{"formula": "monoclinic HfO2", "sg": "P21/c", "case": "Nb on Hf's site next to interstitial N, charge 0, on the O site with 3 Hf at 2.04 to 2.14 Å, atom: O with 1 N at 1.47 Å, 1 Nb at 2.01 Å and 2 Hf at 2.18 to 2.68 Å, part of the defect", "xc": "PBEsol ΔSCF on r2SCAN geometries", "remark": "such values missed their lab check", "ΔEB(O 1s) relative to the perfect-crystal O site average [eV]": 1.48}
{"formula": "HfZrO4", "sg": "Pc", "case": "Al on Zr's site next to Ta on Hf's site, polar orthorhombic phase, Hf and Zr in alternate (001) planes, charge -2, atom: O with 1 Al at 1.92 Å, 1 Ta at 1.98 Å and 1 Zr at 2.21 Å, 1.9 Å from the defect", "xc": "r2SCAN ΔSCF", "remark": "such values missed their lab check", "O 1s core-level shift relative to the same site in the perfect crystal [eV]": -0.06, "ΔEB(O 1s) relative to the perfect-crystal O site average [eV]": -0.28, "O 1s BE shift due to initial-state effects, relative to the same lattice site in the pristine bulk [eV]": 0.07, "core-hole screening component of the oxygen 1s XPS chemical shift vs. the same crystallographic site in the defect-free crystal [eV]": -0.13}
{"formula": "SiO2 on 4H-SiC(1-100)", "case": "O atom (bonded to 1 C at 1.45 Å and 1 Si at 1.64 Å with an angle of 124°; 3.1 Å from the defect's centre; 1.1 Å into the amorphous SiO2 from the interface) at interstitial H (charge 0; spin moment 1 μB; 0.1 Å into the 4H-SiC from the interface) in a stack", "xc": "r2SCAN ΔSCF on HSE06 geometries", "remark": "atoms' shifts narrowly missed their lab check; one small model of the interface; the mean of any spin-split line", "ΔEB(O 1s) referenced to the average line position inside the a-SiO₂ layer without the defect [eV]": -0.51}
{"formula": "bare W(110)", "case": "O atom (in CH3O; bonded to C, and to W of the surface) of reacted Si(nPr)(OMe)3 (split into C5H13O2Si (on W) and CH3O (on W)), coverage 0.67 per nm²", "xc": "r2SCAN ΔSCF on r2SCAN+rVV10 geometries", "remark": "not checked against measurements; other products may be lower", "core-level O 1s binding-energy shift (relative to O bonded to C and Si in gaseous Si(nPr)(OMe)3, after adding the adsorbate-free surface's work function) [eV]": -1.87, "initial-state part of the O 1s shift (relative to O bonded to C and Si in gaseous Si(nPr)(OMe)3, after adding the adsorbate-free surface's work function) [eV]": 1.65, "final-state (screening) part of the O 1s shift (relative to O bonded to C and Si in gaseous Si(nPr)(OMe)3, after adding the adsorbate-free surface's work function) [eV]": -3.52}
{"formula": "monoclinic zirconia", "case": "pair made of O-site Cl and Zr-site Nb (Cl_O–Nb_Zr), charge -2, on the O site with 3 Zr at 2.05 to 2.16 Å, atom: O with 3 Zr at 2.04 to 2.28 Å and 1 Nb at 2.23 Å, 2.2 Å from the defect", "xc": "PBEsol ΔSCF on r2SCAN geometries", "remark": "such values missed their lab check", "O 1s core-level shift relative to the same site in the perfect crystal [eV]": -0.62, "ΔEB(O 1s) relative to the perfect-crystal O site average [eV]": -0.40}
{"formula": "adsorbate-free Mo(110)", "case": "O atom (in C11H10Co2O5; bonded to C, and to Mo of the surface; one of 2 alike) of the adsorbed product of the step CCTBA → CO* + C11H10Co2O5* (CCTBA dissociates at its Co-C bond), areal coverage of 0.89 per square nanometer", "xc": "PBEsol ΔSCF on r2SCAN+rVV10 geometries", "remark": "not checked against measurements; the product may have lower forms", "ΔEB(O 1s) + Φ(adsorbate-free surface), relative to gaseous Co2(CO)6(HC≡CtBu), O bonded to C [eV]": -3.76}
{"formula": "amorphous phase of In-Ga-Zn-O with 2:3:1 cation stoichiometry", "case": "O atom (neighbours In at 2.05 Å (which has 5 O), In at 2.08 Å (6 O), In at 2.13 Å (6 O)), sample 5, generated by quenching, no defect introduced", "xc": "HSE06 ΔSCF on r2SCAN geometries", "remark": "not checked against measurements; a learned potential made the glass", "O 1s core-level binding energy shift relative to the O average in the defect-free film [eV]": -0.83}
{"formula": "amorphous In-Ga-O with In:Ga = 1:1", "case": "O atom (of a hydroxyl; neighbours In at 2.17 Å (which has 6 O), In at 2.40 Å (5 O), In at 2.47 Å (6 O); H at 0.972 Å; 0.97 Å from the defect) at an O vacancy holding two H (charge +2; as one H on metal and a hydroxyl; the missing O was bonded to 2 In and 1 Ga; nearest metals Ga at 1.8 Å, In at 2.3 Å, In at 2.9 Å, In at 3.7 Å and Ga at 3.7 Å)", "xc": "r2SCAN ΔSCF", "remark": "a learned potential made the glass; without the cell's charged background, about 0.2 eV higher per unit of positive charge", "O 1s core-level binding energy shift relative to the O average in the defect-free film [eV]": 1.18}
{"formula": "hexagonal lanthanum oxide", "sg": "P-3m1, No. 164", "case": "pair made of La-site Ge and the O vacancy (Ge_La–V_O), charge +1, on the O site with 4 La at 2.37 to 2.45 Å, atom: O with 5 La at 2.41 to 2.77 Å, 3.5 Å from the defect", "xc": "PBEsol ΔSCF on r2SCAN geometries", "remark": "such values missed their lab check", "O 1s core-level shift relative to the same site in the perfect crystal [eV]": -0.14, "ΔEB(O 1s) relative to the perfect-crystal O site average [eV]": -0.40}
{"formula": "amorphous In₃GaZn₂O₈ capped with amorphous HfO₂", "case": "O atom (bonded to 3 Ga at 1.87 to 2.00 Å and 1 Zn at 2.29 Å; 2.5 Å from the defect's centre; 4.9 Å into the amorphous In3GaZn2O8 from the interface) at an O vacancy with added F (charge +1; 2.8 Å into the amorphous In3GaZn2O8 from the interface) in a stack", "xc": "PBEsol ΔSCF on HSE06 geometries", "remark": "atoms' shifts narrowly missed their lab check; one small model of the interface", "ΔEB(O 1s) referenced to the average line position inside the a-In₃GaZn₂O₈ layer without the defect [eV]": 1.20, "initial-state term of the O 1s XPS chemical shift, measured from the mean peak position within the amorphous In₃GaZn₂O₈ layer of the model without the defect [eV]": 1.04, "screening contribution to the O 1s binding-energy shift with respect to the average inside the a-In₃GaZn₂O₈ without the defect [eV]": 0.16}
{"formula": "amorphous phase of In-Ga-Zn-O with 1:4:1 cation stoichiometry", "case": "O atom (neighbours Ga at 1.92 Å (which has 4 O), Zn at 2.13 Å (4 O), In at 2.14 Å (6 O), In at 2.16 Å (5 O); 3.77 Å from the defect) at an O vacancy holding two H (charge 0; as two H on metals; the missing O was bonded to 2 Ga and 1 Zn; nearest metals Ga at 1.8 Å, Ga at 2.4 Å, Zn at 2.6 Å, Ga at 3.0 Å and Ga at 3.6 Å)", "xc": "r2SCAN ΔSCF", "remark": "not checked against measurements; a learned potential made the glass; includes a lasting rearrangement of the glass", "O 1s core-level binding energy shift relative to the O average in the defect-free film [eV]": 0.37}
{"formula": "amorphous In-Ga-Zn oxide (In:Ga:Zn = 1:2:1)", "case": "O atom (neighbours Ga at 1.86 Å (which has 4 O), Ga at 1.87 Å (5 O), Zn at 2.13 Å (4 O), In at 2.57 Å (7 O); 2.49 Å from the defect) at interstitial H (charge -1; as H on metal; nearest metals Zn at 1.7 Å, Ga at 1.9 Å, Zn at 2.4 Å, Ga at 2.5 Å and In at 3.4 Å)", "xc": "LAK ΔSCF on r2SCAN geometries", "remark": "not checked against measurements; a learned potential made the glass; usually not the lowest form at this charge; without the cell's charged background, about 0.2 eV higher per unit of positive charge", "O 1s core-level binding energy shift relative to the O average in the defect-free film [eV]": -0.46}
{"formula": "Ge(100)-2×1 surface saturated with H–Ge–Ge–OH dimers, all oriented the same way within a row", "case": "O atom (in C9H21O3Ti; bonded to C and Ti; one of 3 alike) of the adsorbed product of the step O-H* + Ti(OiPr)4 → O-Ti(OiPr)3* + iPrOH, areal coverage of 0.78 per square nanometer", "xc": "HSE06 ΔSCF on r2SCAN+rVV10 geometries", "remark": "not checked against measurements; the product may have lower forms", "O 1s binding energy shift referenced to the O bonded to C and Ti in gas-phase TTIP [eV]": -0.49}
{"formula": "amorphous In₃GaZn₂O₈ capped with amorphous Al₂O₃", "case": "O atom (bonded to 2 Zn at 1.92 to 2.20 Å and 2 In at 2.19 Å; 2.5 Å from the defect's centre; 3.2 Å into the amorphous In3GaZn2O8 from the interface) at an O vacancy (charge +2; 5.2 Å into the amorphous In3GaZn2O8 from the interface) in a stack", "xc": "r2SCAN ΔSCF on HSE06 geometries", "remark": "atoms' shifts narrowly missed their lab check; one small model of the interface; includes a wider rearrangement of the stack", "ΔEB(O 1s) relative to the same atom in the defect-free system [eV]": 0.71}
{"formula": "amorphous In-Ga-Zn oxide (In:Ga:Zn = 3:2:1)", "case": "O atom (of a hydroxyl; neighbours In at 2.23 Å (which has 6 O), In at 2.27 Å (6 O), In at 2.27 Å (6 O); H at 0.972 Å; 0.97 Å from the defect) at interstitial H (charge -1; as a hydroxyl; nearest metals In at 2.6 Å, In at 2.6 Å, Ga at 2.7 Å, In at 2.7 Å and Ga at 3.0 Å)", "xc": "LAK ΔSCF on r2SCAN geometries", "remark": "a learned potential made the glass; it may ionize in a larger cell; metals trap two of the electrons, and in HSE06 such forms are almost never as stable as charge +1; without the cell's charged background, about 0.2 eV higher per unit of positive charge", "O 1s core-level binding energy shift relative to the O average in the defect-free film [eV]": 1.39}
{"formula": "amorphous In-Zn oxide (In:Zn = 2:1)", "case": "O atom (of a hydroxyl; neighbours Zn at 2.10 Å (which has 4 O), In at 2.15 Å (5 O), In at 2.23 Å (5 O); H at 1.016 and 2.27 Å; 1.02 Å from the defect) at two interstitial H from a split H2 (charge 0; as one H on metal and a hydroxyl; the metals nearest to either H are Zn at 1.8 Å, In at 2.0 Å, Zn at 2.5 Å, In at 2.6 Å and In at 2.6 Å)", "xc": "HSE06 ΔSCF on r2SCAN geometries", "remark": "a learned potential made the glass", "O 1s core-level binding energy shift relative to the O average in the defect-free film [eV]": 2.04}